Calculations on a (100)-cut slab of Ni2GeSi (roughly 9 Å in thickness, outermost Ge sites occupied by Pt) with r²SCAN yield a density of states within about 0.2 eV of the Fermi energy of 0.452 states/eV per atom.
With GGA-PBEsol, we obtain for Cu2HfP2 in P-3m1 a density of states within about 0.2 eV of the Fermi energy of 0.129 states/eV per atom.
With WC, we obtain for the (0001) surface of Li3Ga2 in R-3m (9.2 Å film) a density of states within about 0.2 eV of the Fermi energy of 0.479 states/eV per atom.
With GGA-PBEsol, we obtain for the (0001) surface of Ni3S2 in R32 (9.3 Å film) a density of states within about 0.2 eV of the Fermi energy of 0.863 states/eV per atom.
Calculations on the (11-20) surface plane of RhCo in No. 187 (t_film = 9.3 Å) with GGA-PBEsol yield a density of states within about 0.2 eV of the Fermi energy of 1.320 states/eV per atom, an electron spin polarization in an energy window around EF of -39.29 % and a largest local spin magnetic moment μ_spin of 2.092 μ_B.
With GGA-PBEsol, we obtain for the (110) surface of ThSi2 in I41/amd (7.2 Å film) a density of states within about 0.2 eV of the Fermi energy of 0.528 states/eV per atom.
Calculations on the (11-20) surface of δ′-NbN in P63/mmc (8.9 Å film) with GGA-PBEsol yield a density of states within about 0.2 eV of the Fermi energy of 0.406 states/eV per atom.
With r²SCAN+rVV10, we obtain for W2Si3Ge in No. 38 a density of states within about 0.2 eV of the Fermi energy of 0.080 states/eV per atom.
With LDA, we obtain for the (110) surface plane of CoRu in No. 123 (t_film = 10.8 Å) a density of states within about 0.2 eV of the Fermi energy of 1.661 states/eV per atom and a largest local spin magnetic moment μ_spin of 0.391 μ_B.
With GGA-PBEsol, we obtain for the (110) surface plane of RuNiGaAl in No. 99 (t_film = 8.4 Å) a density of states within about 0.2 eV of the Fermi energy of 0.553 states/eV per atom.
Calculations on a freestanding sheet of TiSSe in No. 156 (1 layer thick) with r²SCAN yield a density of states within about 0.2 eV of the Fermi energy of 0.202 states/eV per atom.
With LDA, we obtain for the (11-20) surface plane of θ-TaN (t_film = 5.9 Å) a density of states within about 0.2 eV of the Fermi energy of 0.553 states/eV per atom.
With GGA-PBEsol, we obtain for the (0001) surface of Au3Mg2 in P-3m1 (11.2 Å film) (remark: doubtful) a density of states within about 0.2 eV of the Fermi energy of 0.380 states/eV per atom.
Calculations on MoNiSi in F-43m with BLYP yield a density of states within about 0.2 eV of the Fermi energy of 1.122 states/eV per atom, an average Fermi velocity of 1.997 10⁵ m/s, an electron spin polarization in an energy window around EF of 16.34 % and a largest local spin magnetic moment μ_spin of 0.939 μ_B.
Calculations on WGeSi in No. 107 with revPBE yield a density of states within about 0.2 eV of the Fermi energy of 0.186 states/eV per atom and an average Fermi velocity of 4.708 10⁵ m/s.
Calculations on the (0001) surface of hcp Pb in P63/mmc (17.9 Å film) with GGA-PBEsol yield a density of states within about 0.2 eV of the Fermi energy of 0.502 states/eV per atom.
Calculations on the (110) surface plane of Ti3Mo4 in No. 12 (t_film = 12.7 Å) with GGA-PBE yield a density of states within about 0.2 eV of the Fermi energy of 1.199 states/eV per atom.
With r²SCAN+rVV10, we obtain for the (010) surface plane of Ba2PdO3 in No. 71 (t_film = 6.2 Å) a density of states within about 0.2 eV of the Fermi energy of 0.560 states/eV per atom.
With r²SCAN, we obtain for the (100) surface of TiW2 in Fmmm (6.3 Å film) a density of states within about 0.2 eV of the Fermi energy of 1.183 states/eV per atom.
With GGA-PBE, we obtain for the (001) surface plane of C49-TiSi2 (t_film = 7.1 Å) a density of states within about 0.2 eV of the Fermi energy of 0.452 states/eV per atom.
With LDA, we obtain for the (11-20) surface plane of CrPtTe2 in No. 164 (t_film = 4.2 Å) a density of states within about 0.2 eV of the Fermi energy of 0.530 states/eV per atom and a largest local spin magnetic moment μ_spin of 2.639 μ_B.
Calculations on the (001) surface plane of W3Ge2Si4 in No. 12 (t_film = 13.5 Å) with GGA-PBE yield a density of states within about 0.2 eV of the Fermi energy of 0.457 states/eV per atom.
Calculations on a freestanding sheet of TaMoSe4 in No. 12 (2 layers thick) with r²SCAN+rVV10 yield a density of states within about 0.2 eV of the Fermi energy of 0.557 states/eV per atom.
With GGA-PBEsol, we obtain for Sn2PbSi in No. 11 a density of states within about 0.2 eV of the Fermi energy of 0.112 states/eV per atom.